{"formula": "orthorhombic Cd3Zn2S3Se2", "sg": "Imm2, No. 44", "case": "neutral cadmium vacancy (next to 2 S and 2 Se), 30-atom host supercell, chemical potentials taken from the elemental phases", "xc": "PET-OMAD-S (machine-learned potential)", "formation energy [eV]": 3.06}
{"formula": "triclinic Pb3S2Te", "sg": "P-1, No. 2", "case": "neutral tellurium vacancy, 24 atoms per supercell", "xc": "DFT-r2SCAN", "mean outward shift of the defect site's first shell of neighbours [Å]": -0.134, "largest shift of a host atom [Å]": 0.506}
{"formula": "tetragonal Ba2V5O9", "sg": "P4/mmm, No. 123", "xc": "DFT-r2SCAN", "density of states within about 0.4 eV of the Fermi level [states/eV per atom]": 0.361}
{"formula": "cubic Ir4Cu3O12", "sg": "Im-3, No. 204", "xc": "r2SCAN-L", "density of states within about 0.4 eV of the Fermi level [states/eV per atom]": 0.777}
{"formula": "Ge9Si7", "sg": "Pmm2", "case": "neutral Ge vacancy (site 6 of 9), 32-atom cell, Ge-rich", "xc": "PET-OMAD-S (machine-learned potential)", "remark": "doubtful: a label or description may not fit the structure that was computed", "formation energy [eV]": 2.33}
{"formula": "orthorhombic ZrTiNb2Si8", "sg": "C222, No. 21", "xc": "DFT (LDA)", "remark": "doubtful: it includes the strain energy of another functional's geometry", "formation energy [eV per atom]": -0.64}
{"formula": "monoclinic ZrSnSe4", "sg": "P2/m, No. 10", "case": "free-standing 2D crystal, 1L", "xc": "vdW-DF-cx", "theoretical band gap [eV]": 0.00}
{"formula": "tetragonal BaTiO3", "sg": "P4mm", "xc": "DFT-PBEsol", "lattice constant a [Å]": 3.955, "lattice constant c [Å]": 4.044, "measured": "a = 4, c = 4.03 Å (tetragonal perovskite (E2_1))"}
{"formula": "PdZn5", "case": "(010)-oriented film, about 12 Å thick, with indium in place of the outermost zinc", "xc": "DFT-HSE06", "theoretical band gap [eV]": 0.00}
{"formula": "trigonal In4Ga2As3Sb3", "sg": "P3m1, No. 156", "case": "neutral interstitial antimony, 36-atom host supercell, chemical potentials taken from the elemental phases", "xc": "DFT-r2SCAN", "formation energy [eV]": 1.90}
{"formula": "rhombohedral Mn4GaGe3", "sg": "R3, No. 146", "xc": "PBEsol+DMFT", "largest lasting moment of a d shell in the paramagnet [μB]": 1.413, "largest instantaneous moment of a d shell [μB]": 2.361}
{"formula": "In5Ge", "case": "(010)-oriented film, about 8 Å thick, with aluminum in place of the outermost indium", "xc": "DFT-PBEsol", "theoretical band gap [eV]": 0.00}
{"formula": "trigonal NaLiNiO2", "sg": "P3m1, No. 156", "xc": "DFT (LDA)", "density of states within about 0.4 eV of the Fermi level [states/eV per atom]": 0.458, "spin polarisation near the Fermi level [%]": -77.65, "largest spin moment on one atom [μB]": 1.448}
{"formula": "monoclinic TlHfS2F", "sg": "P21/m, No. 11", "xc": "SevenNet-l3i5 (machine-learned potential)", "bulk modulus [GPa]": 28}
{"formula": "orthorhombic Zr3CoGe2", "sg": "Pnma, No. 62", "case": "(100) facet, 10.6 Å thick", "xc": "OFR2", "remark": "doubtful: it includes the strain energy of another functional's geometry", "surface energy [J/m²]": 1.74}
{"formula": "Sc2CoAl3", "sg": "P63/mmc", "case": "neutral Al-on-Co antisite, 36-atom cell", "xc": "DFT-r2SCAN", "density of states within about 0.4 eV of the Fermi level [states/eV per atom]": 0.645}
{"formula": "monoclinic Al8PAs5Sb2", "sg": "Pm, No. 6", "case": "neutral aluminum vacancy (site 7 of 8), 64 atoms per supercell", "xc": "optB88-vdW", "remark": "doubtful: the moment doesn't fit the electron count, so bands are partly filled on this k-mesh", "net spin moment of the cell [μB]": 0.752, "largest spin moment on one atom [μB]": 0.136}
{"formula": "monoclinic SnSi6", "sg": "Cm, No. 8", "case": "neutral antisite silicon on the tin sublattice (site 1 of 2), 42-atom host supercell, Sn-rich regime", "xc": "DFT-PBEsol", "formation energy [eV]": -0.77}
{"formula": "orthorhombic SrPd4Si", "sg": "Pmma, No. 51", "case": "neutral palladium vacancy (site 1 of 3), 24-atom host supercell, chemical potentials taken from the elemental phases", "xc": "AM05", "remark": "doubtful: it includes the strain energy of another functional's geometry", "formation energy [eV]": 1.77}
{"formula": "tetragonal Ni9ZnSi2", "sg": "P4/mmm, No. 123", "case": "neutral antisite nickel on the silicon sublattice, 48 atoms per supercell", "xc": "r2SCAN+rVV10", "density of states within about 0.4 eV of the Fermi level [states/eV per atom]": 0.699, "spin polarisation near the Fermi level [%]": -49.74, "net spin moment of the cell [μB]": 12.06, "largest spin moment on one atom [μB]": 0.953}
{"formula": "orthorhombic In8GaBi2", "sg": "Immm, No. 71", "case": "(010) facet, 8.0 Å thick", "xc": "DFT-HSE06", "work function [eV]": 3.93}
{"formula": "triclinic SrCaPd2CuGe3", "sg": "P1, No. 1", "xc": "optB86b-vdW", "density of states within about 0.4 eV of the Fermi level [states/eV per atom]": 0.548}
{"formula": "hexagonal Ni6In2SnSb", "sg": "P-6m2, No. 187", "case": "cobalt dopant on a nickel site (next to 2 In, 6 Ni and 3 Sb), 1 out of 24", "xc": "DFT-HSE06", "density of states within about 0.4 eV of the Fermi level [states/eV per atom]": 0.410}
{"formula": "tetragonal Y2IrNi3As4", "sg": "P-4m2, No. 115", "case": "neutral antisite arsenic on the nickel sublattice (4-fold site), 30-atom host supercell, chemical potentials taken from the elemental phases", "xc": "SevenNet-l3i5 (machine-learned potential)", "formation energy [eV]": 1.80}